Simulation summary

r2SCAN gives Sr2Pd4InSn intermetallic in P-3m1, #164 a plasma frequency of 5.57 eV, a rms Fermi velocity of 7.81 ×10⁵ m/s, a resistivity times mean free path of 13.0 ×10⁻¹⁶ Ω m², a lowest plasma frequency of 2.63 eV, a highest plasma frequency of 6.57 eV and a resistivity times mean free path along best axis of 9.70 ×10⁻¹⁶ Ω m².
r2SCAN+rVV10 predicts that C22H26CdN8O6 in P-1 has a shear modulus of 5.7 GPa, a Young's modulus of 15.4 GPa, a Poisson ratio of 0.36, a density of 1.79 g/cm³, a hydrostatic bulk modulus of 17.6 GPa and a universal anisotropy index of 5.8.
r2SCAN+rVV10 gives Ga2HfBr4Cl2 in C2/m, #12 a theoretical band gap of 2.95 eV.
r2SCAN gives TiCuAuZn intermetallic in F-43m, #216 a states at the Fermi level of 0.43 per eV per atom.
r2SCAN predicts that Y3CoIn3Sn2 intermetallic in P-62m, #189 has an energy of formation of -0.59 eV/atom.
r2SCAN gives La4YMg2 intermetallic in R-3m, #166 a mean Bader basin volume (La) of 34.8 Å³, a mean Bader basin volume (Y) of 28.2 Å³ and a mean Bader basin volume (Mg) of 33.5 Å³.
r2SCAN gives K5GaSn2 intermetallic in P21/m, #11 a mean electron mass of 0.27 m_e.
r2SCAN predicts that TiCu3Au4 in Pmma has a permittivity at 633 nm (ε1) of 0.03 and a permittivity at 633 nm (ε2) of 25.
r2SCAN gives YCuGa5 intermetallic in P4/mmm, #123 an electrons per atom (filled shells, Y 4d) of 2.5, a band centre from the Fermi level (filled shells, Y 4d) of -3.09 eV, an electrons per atom (filled shells, Cu 3d) of 9.6, a band centre from the Fermi level (filled shells, Cu 3d) of -4.15 eV, an electrons per atom (filled shells, Ga 4s) of 1.1 and a band centre from the Fermi level (filled shells, Ga 4s) of -6.43 eV.
r2SCAN gives Ca3Ni4In2 in C2/m a bulk modulus of 67 GPa.
r2SCAN predicts that Ag3Sn intermetallic in Fm-3m, #225 has a unscreened plasma energy of free electrons of 6.66 eV, a lowest plasmon of 10.73 eV, a plasmonic quality −ε1/ε2 at 633 nm of 0.20, a sunlight absorbed by an opaque piece of 33 %, a daylight through a 10 nm film of 17 % and a mean interband ε2 from 800 to 2500 nm of 21.
r2SCAN gives ScHfZn3 in Cmcm a width of hyperbolic range of 0.00 eV and a mean interband ε2 from 800 to 2500 nm of 37.
r2SCAN predicts that LaRuP (lanthanum ruthenium phosphide) in P213, #198 has an electrons per atom (filled shells, La 5d) of 2.1, a band centre from the Fermi level (filled shells, La 5d) of -2.23 eV, an electrons per atom (filled shells, La 4f) of 0.2, a band centre from the Fermi level (filled shells, La 4f) of -1.44 eV, an electrons per atom (filled shells, Ru 4d) of 7.5 and a band centre from the Fermi level (filled shells, Ru 4d) of -2.09 eV.
r2SCAN gives Sc2IrAl8 in P4/mmm a field gradient Vzz (Sc) of -0.15 ×10²¹ V/m², a field gradient's asymmetry (Sc) of 0.00, a quadrupole coupling size (Sc) of 0.812 MHz and a highest NQR line (Sc) of 0.174 MHz.
r2SCAN gives Ca3CuAl4 intermetallic in Pmmn, #59 a reflectance (450 nm) of 49 %, a reflectance (550 nm) of 56 %, a reflectance (633 nm) of 57 % and a reflectance (650 nm) of 58 %.
r2SCAN+rVV10 predicts that Eu(NH3)2Br2 in C2/m, #12 has an electrons per atom (filled shells, Eu 5d) of 0.8, a band centre from the valence band top (filled shells, Eu 5d) of -5.18 eV, an electrons per atom (filled shells, Eu 4f) of 7.0, a band centre from the valence band top (filled shells, Eu 4f) of -0.11 eV, an electrons per atom (filled shells, N 2p) of 4.3 and a band centre from the valence band top (filled shells, N 2p) of -8.17 eV.